First-principles data

With DFT (r2SCAN), we obtain for a (100) slab of cubic beryllium cobalt sulfide (BeCo2S4) (space group Fd-3m) (NSP calculation) (remark: may be polar) an E_surf of 0.93 J m⁻². Calculations on Ti2CH2 (space group P-3m1) with optB86b-vdW yield a crystal density of 4.41 g cm⁻³, a signed distance to the hull of all other phases (positive above) of -102 meV per atom and a total density of states (TDOS) at EF of 0.18 per eV per atom. Calculations on Ag2Cd2GaAsTe6 (space group Cm) with at 0 K, r²SCAN yield a largest clamped electro-optic coefficient of 15.48 pm/V, a largest n³r at constant strain of 485.7 pm/V and a constant-strain n³r normalised by the permittivity along the field for the most favourable direction of 35.06 pm/V. Calculations on Sr2AlRhO6 (space group P63/mmc) with DFT (r2SCAN) yield a minimum plasma frequency over polarization directions of 0.64 eV, a principal plasma energy ratio ħω_p,mid/ħω_p,max of 1, a solar absorptivity of a planar surface of 80 %, a visible light transmission (VLT) at 200 nm film thickness of 11 %, a −Re(ε)/Im(ε) at a wavelength of 555 nm of 0.00 and a power reflection coefficient at 555 nm of 9 %. Calculations on tetragonal niobium nitride (Nb4N5) (space group I4/m) with r²SCAN, for the best-conducting or the mean polarisation (remark: above a zero of ε1 at 2.67 eV that is too damped to count) yield a lowest plasmon energy (best-conducting or mean polarization) of 15.46 eV. With optB86b-vdW, we obtain for LaBi2Te4I (space group P3m1) a V/N of 37.9 A^3/atom. With DFT (r2SCAN), we obtain for Mg2HfIr2Ag (space group P4/mmm) a V/N of 16.7 A^3/atom. With DFT (r2SCAN), we obtain for Ni3Pd4 (space group C2/m) a maximum local magnetic moment of 1.06 μB, a saturation magnetization of 0.49 T, a magnitude of the spin polarisation of the Fermi-level density of states of 73 % and a magnetic energy difference ΔE = E_other − EFM (lowest-energy other order) of 41 meV per magnetic atom. Calculations on monoclinic barium mercury silicide (Ba4HgSi) (space group P21/m) with PBEsol with the coupling to phonons yield a γ of 24.96 mJ/(mol K²). With DFT (r2SCAN), we obtain for cubic Mg4NiGa12 intermetallic (space group Im-3m) a magnetization M of 0.00 μB/atom. Calculations on rhombohedral PbHfO3 (lead hafnate) (space group R-3) (gap: HSE06) with the Bethe-Salpeter equation (on r²SCAN's bands, from HSE06's gap) yield an energy of the lowest optically active exciton (with Eg from HSE06) of 4.21 eV. Calculations on Mg3VS4 (space group Pm-3m) with HSE06+D3 yield a calculated Eg^dir of 3.52 eV, a crystal density of 3.20 g cm⁻³ and a signed distance to the hull of all other phases (positive above) of 30 meV per atom. Calculations on β-In2Se3 (space group R-3m) with hybrid DFT (HSE06) yield a minimum vertical separation between the two lowest conduction bands near the CBM (HSE06, up to 5 eV) of 2.50 eV and a HSE06-calculated limited DOS effective mass of electrons of 1.07 m₀. Calculations on CsKPdP2 (space group Cmcm) with r²SCAN+rVV10 yield a crystal density of 4.10 g cm⁻³, a signed distance to the hull of all other phases (positive above) of -26 meV per atom and an energy of cohesion of 3.32 eV atom⁻¹. With DFT-PBEsol, we obtain for a (331) slab of cubic Ca2InGa intermetallic (space group Fm-3m) an E_surf of 0.82 J m⁻². Calculations on the (20-21) surface of Sc2AsTe (space group P63/mmc) with r²SCAN+rVV10 yield an E_surf of 1.11 J m⁻². Calculations on 1T-platinum disulfide (space group P-3m1) (carriers: holes) with a thermal average over PBEsol's bands (fitted to HSE06's, with spin-orbit coupling) yield a hole conductivity effective mass (HSE06 bands) of 0.884 m₀. With DFT (r2SCAN), we obtain for D019 Co3Pt a crystal density of 12.88 g cm⁻³, a signed distance to the hull of all other phases (positive above) of -47 meV per atom, an energy of cohesion of 5.05 eV atom⁻¹ and a total density of states (TDOS) at EF of 0.50 per eV per atom. In the lab, CdSe (hexagonal, point group 6mm, P63mc) shows a thermal conductivity of 6.9 W/(m K) (single crystal, along c, 293 K). With r²SCAN+rVV10, we obtain for zinc-blende cadmium selenide (space group F-43m) (temperature: 300) a lattice thermal conductivity κL in the c direction at 300 K from the phonon BTE with the r2SCAN functional of 7.03 W m-1 K-1. With DFT (r2SCAN), we obtain for monoclinic lithium iridium oxide (LiIr3O8) (space group C2/m) a magnetization M of 0.00 μB/atom. With DFT (r2SCAN), we obtain for orthorhombic magnesium tungsten nitride (Mg3WN4) (space group Pmn21) a compression modulus of 130 GPa. With DFT (r2SCAN), we obtain for Cu2GaAlO4 (space group C2/m) a V/N of 10.4 A^3/atom. Calculations on MnCoZn2 (space group Immm) with DFT (r2SCAN) yield a shear modulus G of 59 GPa and an elastic modulus of 152 GPa. Calculations on LuMgHf2N4 (space group I-4m2) with DFT (r2SCAN) yield a minimum plasma frequency over polarization directions of 4.18 eV, a principal plasma energy ratio ħω_p,mid/ħω_p,max of 1, a solar absorptivity of a planar surface of 50 %, a visible light transmission (VLT) at 10 nm film thickness of 91 %, a −Re(ε)/Im(ε) at a wavelength of 633 nm of 0.00 and a power reflection coefficient at 633 nm of 13 %.